Calculated properties

According to optB88-vdW, CuTaS3 (Pnma) (biaxially strained by +2% in the (001) plane) has a harmonic average of the effective mass of holes over crystal directions of 1.272 m_e.

According to DFT-PBE, ZrSi4C5 (P3m1) has a harmonic average of the effective mass of holes over crystal directions of 0.399 m_e.

According to DFT (LDA), Al3Nb3N8 (P-6) (remark: doubtful) has a harmonic average of the effective mass of holes over crystal directions of 1.336 m_e.

According to mBJ, SnSiO4 (P2) (+2% uniaxial strain along [010]) has a harmonic average of the effective mass of holes over crystal directions of 7.888 m_e.